DFT results

At the r2SCAN+rVV10 level, Sc2AsSe (P63/mmc) shows a modulus of elasticity in shear of 61 GPa and a modulus of elasticity in tension of 150 GPa.

At the DFT-r2SCAN level, Cu2H6Na3 (No. 139) shows a modulus of elasticity in shear of 33 GPa and a modulus of elasticity in tension of 79 GPa.